Calculations on a freestanding HfO2 membrane with (-111) faces and 6 cation layers, derived from the monoclinic P21/c polymorph (bare, doped with 2 N for O and 1 O vacancy per 44 Å² cell, dopants in the second cation layer) with LDA on r2SCAN+rVV10 geometries (remark: not checked against measurements; includes a move of the O vacancy to the surface) yield an energy of solution of nitrogen from NH3, releasing H2O of 2.743 eV per N and a doping-induced change in the vacuum level difference (dopant-side surface minus opposite surface) of -0.50 eV. Calculations on an isolated slab with 6 metal-atom layers built from bulk P42/nmc Hf0.5Zr0.5O2 in the (101) orientation (indexed on a 3.6 × 3.6 × 5.2 Å cell, Hf and Zr in alternate planes, with 2 H2O taken up on each face, doped with 2 N for O and 1 O vacancy per 45 Å² cell, dopants in the middle layers) with LDA on r2SCAN+rVV10 geometries (remark: not checked against measurements) yield an energy of solution of nitrogen from NH3, releasing H2O of 2.622 eV per N.